DFT results

first transition state for Zn–Te bond cleavage in Zn(OH)(H2O)2-TeH (ZnTe cluster model) by HF in water, 3 further explicit waters, etchant at 1 mol/L, a path on which the metal first binds the new group; at this point: Zn-F forms; ωB97M-V/SMD//B3LYP-D4; Zn-Te Wiberg bond order (bond to the leaving group): 0.35; charge of the central Zn in Knizia's intrinsic atomic orbital scheme: 1.46 e; leaving-tellurium IAO charge: -0.72 e; Wiberg bond index of the forming Zn–F bond: 0.05